Within DFT-r2SCAN, hydrogen at an interstitial site (H_i) in copper oxide (Cu2O) in Pn-3m, No. 224 (charge 0, D2d symmetry, local vibrational mode: the highest of 2 found about its light atoms) is found to have a kinetic energy distribution (KED) fraction for the H atom in the defect of 0.96 and a displacement angle θ relative to ⟨100⟩ (defect H) of 2 deg. An O atom (of a hydroxyl; neighbours Zn at 1.96 Å (which has 4 O), Zn at 2.00 Å (4 O), Zn at 2.21 Å (5 O); H at 0.976 Å; 0.98 Å from the defect) at interstitial H (charge -1; as a hydroxyl; nearest metals Zn at 2.3 Å, Zn at 2.5 Å, Zn at 2.5 Å, Zn at 2.5 Å and In at 2.8 Å) in a-InZnO (In:Zn = 1:5) was studied in LAK ΔSCF on r²SCAN geometries (remark: a learned potential made the glass; it may ionize in a larger cell; metals trap two of the electrons, and in HSE06 such forms are almost never as stable as charge +1; includes a lasting rearrangement of the glass; without the cell's charged background, about 0.2 eV higher per unit of positive charge), where its oxygen 1s core-level binding energy minus its mean value in the film without defects equals 1.53 eV. A Zn atom (neighbours O at 1.92, 1.96 and 1.99 Å; H at 1.61 Å; nearest metal Zn at 2.84 Å; 1.61 Å from the defect) at an O vacancy holding two H (charge 0; as two H on metals; the missing O was bonded to 4 Zn; nearest metals Zn at 1.6 Å, Zn at 2.1 Å, Zn at 2.1 Å, Zn at 2.7 Å and Zn at 3.5 Å) in amorphous Ga-Zn oxide (Ga:Zn = 1:5) was studied in DFT-r2SCAN (remark: not checked against measurements; a learned potential made the glass; includes a lasting rearrangement of the glass; with the core hole its sign may differ), where its initial-state Zn 1s core-level shift (CLS) from the mean Zn binding energy in the defect-free film equals 0.39 eV and its Zn 1s BE shift (initial state only, same atom, defective minus pristine) equals 0.46 eV. Within optB88-vdW//rev-vdW-DF2, atomic H adsorbed on Si-terminated MnP-type RhSi(011) (axes b < a < c) precovered with 10.1 Si per nm² (1.58 nm² cell) (remark: the same calculation in rev-vdW-DF2 missed its lab check on clean surfaces; the surface itself rearranges; the search may have missed a lower arrangement of the layer) is found to have a ΔE_form, H2(g) reference of -0.57 eV and a change in adsorption energy relative to the clean surface (positive = weaker binding) of -0.25 eV.